Computed values

ordered CeTe0.5Se1.5 [Pma2, no. 28] by r2SCAN+rVV10 -> states at the Fermi level per eV per atom of its element (Ce 5d) 0.052, states at the Fermi level per eV per atom of its element (Ce 4f) 0.043, states at the Fermi level per eV per atom of its element (Te 5s) 0.009, states at the Fermi level per eV per atom of its element (Te 5p) 0.11, states at the Fermi level per eV per atom of its element (Se 4p) 0.041
Ca2YMg5 [I4/mmm] by r²SCAN -> states at the Fermi level per eV per atom of its element (Ca 3d) 0.84, states at the Fermi level per eV per atom of its element (Y 4d) 1.70
FeMn2B2 [P4/mbm, no. 127] by r²SCAN -> states at the Fermi level per eV per atom of its element (Mn 3d) 0.68, states at the Fermi level per eV per atom of its element (Fe 3d) 0.62, states at the Fermi level per eV per atom of its element (B 2p) 0.23
RhSbO4 [Cmmm] by r²SCAN -> states at the Fermi level per eV per atom of its element (Rh 4d) 0.19, states at the Fermi level per eV per atom of its element (Sb 5s) 0.011, states at the Fermi level per eV per atom of its element (Sb 5p) 0.001, states at the Fermi level per eV per atom of its element (O 2p) 0.032
Ir5MgLa2B2 [P4/mbm, no. 127] by r²SCAN -> states at the Fermi level per eV per atom of its element (La 5d) 0.20, states at the Fermi level per eV per atom of its element (La 4f) 0.035, states at the Fermi level per eV per atom of its element (Ir 5d) 0.31, states at the Fermi level per eV per atom of its element (B 2p) 0.17
Ir7Co [Fm-3m, no. 225] by r²SCAN -> states at the Fermi level per eV per atom of its element (Co 3d) 0.93, states at the Fermi level per eV per atom of its element (Ir 5d) 0.68
Ga2Au5Ba [Immm, no. 71] by r²SCAN -> states at the Fermi level per eV per atom of its element (Ba 5d) 0.51, states at the Fermi level per eV per atom of its element (Au 5d) 0.083, states at the Fermi level per eV per atom of its element (Ga 4s) 0.093, states at the Fermi level per eV per atom of its element (Ga 4p) 0.55
WTiSi [Pnma, no. 62] by r²SCAN -> states at the Fermi level per eV per atom of its element (Ti 3d) 0.68, states at the Fermi level per eV per atom of its element (W 5d) 0.44, states at the Fermi level per eV per atom of its element (Si 3p) 0.071
In4Sr3Ba2 [P-3m1, no. 164] by r²SCAN -> states at the Fermi level per eV per atom of its element (Ba 5d) 0.46, states at the Fermi level per eV per atom of its element (Sr 4d) 0.50, states at the Fermi level per eV per atom of its element (In 5s) 0.039, states at the Fermi level per eV per atom of its element (In 5p) 0.65
Pd2AsTe [P-6m2] by r²SCAN -> states at the Fermi level per eV per atom of its element (Pd 4d) 0.36, states at the Fermi level per eV per atom of its element (As 4s) 0.094, states at the Fermi level per eV per atom of its element (As 4p) 0.50, states at the Fermi level per eV per atom of its element (Te 5s) 0.046, states at the Fermi level per eV per atom of its element (Te 5p) 0.59
Al4AuIrY2 [Amm2, no. 38] by r²SCAN -> states at the Fermi level per eV per atom of its element (Y 4d) 0.56, states at the Fermi level per eV per atom of its element (Ir 5d) 0.31, states at the Fermi level per eV per atom of its element (Au 5d) 0.055, states at the Fermi level per eV per atom of its element (Al 3p) 0.24
Bi2Ga2Ba [I4/mmm, no. 139] by r2SCAN+rVV10 -> states at the Fermi level per eV per atom of its element (Ba 5d) 0.22, states at the Fermi level per eV per atom of its element (Ga 4s) 0.080, states at the Fermi level per eV per atom of its element (Ga 4p) 0.17, states at the Fermi level per eV per atom of its element (Bi 6s) 0.025, states at the Fermi level per eV per atom of its element (Bi 6p) 0.33